rhombohedral MgCdTe2 (R3m, No. 160)
functional: DFT-PBEsol
frequency of the lowest Γ-point optical mode (negative values denote imaginary frequencies): 33.69 cm-1

orthorhombic Hf3ZrSe8 (Cmmm, No. 65)
functional: SevenNet-l3i5 (machine-learned potential)
frequency of the lowest Γ-point optical mode (negative values denote imaginary frequencies): -56.04 cm-1

trigonal ScAl4GaN6 (P3m1, No. 156)
functional: PET-OMAD-S (machine-learned potential)
frequency of the lowest Γ-point optical mode (negative values denote imaginary frequencies): 86.27 cm-1

L10 CuNi, +1% uniaxial strain parallel to [100]
functional: DFT-PBEsol
frequency of the lowest Γ-point optical mode (negative values denote imaginary frequencies): 202.0 cm-1

WS2, sheet, uniaxial strain of +1.5% parallel to the shortest primitive vector
functional: DFT-PBE
frequency of the lowest Γ-point optical mode (negative values denote imaginary frequencies): 283.5 cm-1

MgI2, sheet
functional: PET-OMat-S (machine-learned potential)
frequency of the lowest Γ-point optical mode (negative values denote imaginary frequencies): 37.66 cm-1

tetragonal TiNbRu2 (P4/mmm, No. 123), -2.25% uniaxial strain parallel to [110]
functional: DFT-PBE
frequency of the lowest Γ-point optical mode (negative values denote imaginary frequencies): 128.1 cm-1

tetragonal NaBi (P4/mmm, No. 123)
functional: DFT-r2SCAN
frequency of the lowest Γ-point optical mode (negative values denote imaginary frequencies): 101.1 cm-1